Computed values

binary-encounter-Bethe (BEB) theory on Hartree-Fock orbitals with an ωB97M-V threshold run on gaseous TiMeF, name: fluoro(methyl)titanium (remark: not checked against measurements; Hartree-Fock's electronic state may differ from DFT's) finished: σ_ion (total, electron impact, 8 eV) = 0.0661 Å², σ_ion (total, electron impact, 10 eV) = 0.291 Å², σ_ion (total, electron impact, 12 eV) = 0.656 Å², σ_ion (total, electron impact, 15 eV) = 1.35 Å², σ_ion (total, electron impact, 20 eV) = 3.00 Å², σ_ion (total, electron impact, 30 eV) = 5.30 Å²
transition-state theory on optB88-vdW//r2SCAN+rVV10 run on clean (110) facet of W, MoCl5 adsorbed on a full inhibitor layer of benzotriazole (bound by benzotriazole → C6H5N3*; 2.0 per nm²), less one molecule per cell,, 1.48 nm² cell (remark: not checked against measurements; with estimated vibrations) finished: Arrhenius activation energy for molecular desorption (400 °C) = 6.05 eV, decadic logarithm of the molecular desorption rate constant in s⁻¹ at 250 °C = -39.7, decadic logarithm of the molecular desorption rate constant in s⁻¹ at 400 °C = -26.7, decadic logarithm of the molecular desorption rate constant in s⁻¹ at 550 °C = -18.4
ωB97M-V/C-PCM//B3LYP-D4 with no outer waters and a literature proton hydration energy run on aqueous half-reaction [Ir(OH)2(H2O)4]²⁺ + e⁻ ⇌ [Ir(OH)2(H2O)4]⁺ (remark: the same calculation in ωB97M-V/SMD missed its lab check) finished: standard reduction potential E° versus the standard hydrogen electrode = 1.69 V
r2SCAN on HSE06 geometries run on zincblende GaAs, interstitial hydrogen atom, charge 0, spin 1/2, about C3v symmetry, nucleus: As with 4 Ga at 2.43 to 2.46 Å, 3.63 Å from the atom with the most spin, mean of 3 alike (remark: this charge is never the stable one; the isotropic part lacks core polarization; in a test radical the isotropic part was over 25% off the all-electron value) finished: ⁷⁵As isotropic hyperfine coupling constant a_iso = 55.9 MHz, ⁷⁵As anisotropic HFCC (A∥ − A_iso)/2 = -1.18 MHz